compound  space group  functional  hydrogen adsorption energy calculated with the r²SCAN functional [eV]  oxygen adsorption energy calculated with the r²SCAN functional [eV]  r2SCAN-calculated ΔΔE_ads(H − O) [eV]
Ni5Ir10Au3(0001) surface  P-3m1, no. 164  r²SCAN  0.39  3.11  -2.72